Computed values

With harmonic transition-state theory on r2SCAN+rVV10//rev-vdW-DF2, we obtain for loss of one H atom from adsorbed HCN to the surface, forming CN* and H*, on Si-terminated NbSi2(10-12) (remark: the same calculation in rev-vdW-DF2 missed its lab check on barriers; the surface itself rearranges; the barrier may be far too high, as the path may not begin at the reactant's lowest pose) a log10 of the forward rate constant in s⁻¹ (200 °C) of 2.6, a log10 of the forward rate constant in s⁻¹ (300 °C) of 4.6, a log10 of the forward rate constant in s⁻¹ (400 °C) of 6.0, a log10 of the backward rate constant in s⁻¹ (300 °C, per site at unit coverages) of 6.7 and a log10 of the reaction probability per collision from the gas (300 °C) of 0.0.

Calculations on P_{i} in gallium(III) antimonide with r2SCAN+rVV10 yield a Bader charge of the P atom (defect charge +1) of -0.69 e, a Bader charge of the P atom (defect charge 0) of -0.71 e and a Bader charge of the P atom (defect charge -1) of -0.83 e.

Calculations on anatase TiO2 with 1 La for Ti and 1 Ta for Ti in 8 formula units (lowest arrangement found, stress-free, space group P1, the ideal anatase cell's axes a ≤ b, single domain at 0 K and fixed strain) with DFT (LDA) (remark: the same calculation in r2SCAN+rVV10 missed its lab check; the cell is polar, so this may be a frozen ferroelectric's response) yield a lowest principal static permittivity of 24.7, a middle principal static permittivity of 40.8 and a highest principal static permittivity of 76.1.

With DFT-r2SCAN, we obtain for an In atom (bonded to 5 O; 3.96 Å from the defect) (the higher in coupling of 2 such) at an O vacancy (charge 0; the missing O was bonded to 3 In; nearest metals In at 1.9 Å, In at 2.4 Å, In at 3.1 Å, In at 3.7 Å and In at 3.8 Å) in In2O3 with an amorphous structure (remark: such values missed their lab check, which had only other elements; a learned potential made the glass; the structure isn't a minimum in HSE06; it may ionize in a larger cell; includes a lasting rearrangement of the glass) a quadrupole coupling C_Q of ¹¹⁵In of 287 MHz and a field-gradient asymmetry η of 0.82.

Calculations on polar orthorhombic (Pca21) HfO2 with Si on 3.12% of the cation sites (stress-free, one quasi-random Hf31SiO64 cell) with DFT-PBEsol (remark: not checked against measurements) yield a Hill bulk modulus of 204 GPa and a Hill shear modulus of 103 GPa.

With r2SCAN-D4//PBE0-D3(BJ), we obtain for the gas-phase reaction TeH(nPr) → TeH2 + propene (remark: not checked against measurements) a reaction enthalpy at 298 K of 84.8 kJ/mol.

With ωB97M-V//ωB97X-D3(BJ), we obtain for the gas-phase protolysis Ni(CH2CHCH2)Cp + HCOOH → Ni(CH2CHCH2)(HCOO) + CpH (remark: this method missed its lab check on transition metals' reaction enthalpies) a reaction enthalpy at 298 K of 25.9 kJ/mol, a Gibbs energy of reaction at 100 °C and 1 bar of 24.5 kJ/mol, a Gibbs energy of reaction at 200 °C and 1 bar of 23.8 kJ/mol, a Gibbs energy of reaction at 300 °C and 1 bar of 23.1 kJ/mol and a Gibbs energy of reaction at 400 °C and 1 bar of 22.4 kJ/mol.

With PBE0-D3(BJ)//ωB97X-D3(BJ), we obtain for the dissociation of BBrI into BI and Br in the gas phase (remark: not checked against measurements) a bond dissociation energy at 0 K of 3.25 eV.

With r2SCAN ΔSCF on r2SCAN+rVV10 geometries, we obtain for an O atom (bonded to H and C, and to Ga of the surface; donating an H bond to O) of intact adsorbed iPrOH on amorphous InGaZnO4 with a surface OH density of 6.9 nm⁻² (coverage 0.86 per nm²) (remark: not checked against measurements; one small patch, and a learned potential made the glass; the surface is metastable, as it has a lower form) a core-level O 1s binding-energy shift (relative to O bonded to H and C in gaseous iPrOH) of -0.65 eV, an initial-state part of the O 1s shift (relative to O bonded to H and C in gaseous iPrOH) of 1.18 eV and a final-state (screening) part of the O 1s shift (relative to O bonded to H and C in gaseous iPrOH) of -1.83 eV.

Calculations on the reaction Al(N(CH3)2)Cl2* → Al(N(CH3)2)Cl* + Cl* on Al-terminated θ-CuAl2(001) with harmonic transition-state theory on optB88-vdW//rev-vdW-DF2 (remark: the same calculation in rev-vdW-DF2 missed its lab check on barriers) yield a log10 of the forward rate constant in s⁻¹ (200 °C) of 9.8, a log10 of the forward rate constant in s⁻¹ (300 °C) of 10.3, a log10 of the forward rate constant in s⁻¹ (400 °C) of 10.7, a log10 of the backward rate constant in s⁻¹ (300 °C, per site at unit coverages) of 9.3 and a log10 of the reaction probability per collision from the gas (300 °C) of 0.0.

Calculations on the reaction Hf(NMe2)4 → Hf(NMe2)3* + NMe2* (Hf(NMe2)4 = tetrakis(dimethylamido)hafnium) at a full inhibitor layer of iodoethane (bound by EtI → C2H4* + I* + ½ H2; 2.7 per nm²) on bare W(110) slab (1.48 nm² cell, gas at 10 Pa) with transition-state theory on rev-vdW-DF2//r2SCAN+rVV10 (remark: not checked against measurements; from a constrained structure, not a true saddle; the inhibitors move aside, over an unknown barrier; the top may be a constrained point on the way into the layer; with estimated vibrations) yield a log10 of the rate constant of the reaction from the adsorbed state in s⁻¹ (250 °C) of -0.2.

With DFT-r2SCAN, we obtain for an O atom (bonded to 2 In and 2 Ga; 3.53 Å from the defect) at interstitial H (charge +1; as a hydroxyl; nearest metals Ga at 2.5 Å, Ga at 2.6 Å, Ga at 2.6 Å, In at 2.8 Å and In at 2.9 Å) in amorphous oxide of In and Ga in the atomic ratio 2:1 (remark: such values missed their lab check; a learned potential made the glass) a quadrupole coupling C_Q of ¹⁷O of 2.45 MHz and a field-gradient asymmetry η of 0.47.

Calculations on a surface Al atom (bonded to 3 N, and to C of the adsorbate; 0.1 Å above the adsorbate-free surface's top heavy atom) beside intact adsorbed C2H4 on clean (10-10) surface of AlN (coverage 1.08 per nm²) with r2SCAN ΔSCF on r2SCAN+rVV10 geometries (remark: its lab check passed, but had no case like this) yield a core-level Al 2p3/2 binding-energy shift (relative to the substrate's own line) of 0.07 eV, an initial-state part of the Al 2p3/2 shift (relative to the substrate's own line) of -0.08 eV and a final-state (screening) part of the Al 2p3/2 shift (relative to the substrate's own line) of 0.15 eV.

Calculations on gaseous Me2C=CH2 (name: isobutene) with r2SCAN-D4//ωB97X-D3(BJ) yield an adiabatic ionization energy of 8.74 eV.

Calculations on the gas-phase dissociation Ti(iPr)(OMe)3 → Ti(OMe)3 + iPr with ωB97M-V//ωB97X-D3(BJ) (remark: not checked against measurements) yield a bond dissociation energy at 0 K of 2.01 eV.

Calculations on an O atom (bonded to 3 Ga; 2.50 Å from the defect) at interstitial H (charge +1; as a hydroxyl; nearest metals Ga at 2.4 Å, Ga at 2.5 Å, Ga at 2.8 Å, Ga at 3.3 Å and Ga at 3.3 Å) in Ga2O3 with an amorphous structure with DFT-r2SCAN (remark: such values missed their lab check; a learned potential made the glass; includes a lasting rearrangement of the glass) yield a quadrupole coupling C_Q of ¹⁷O of 5.80 MHz and a field-gradient asymmetry η of 0.31.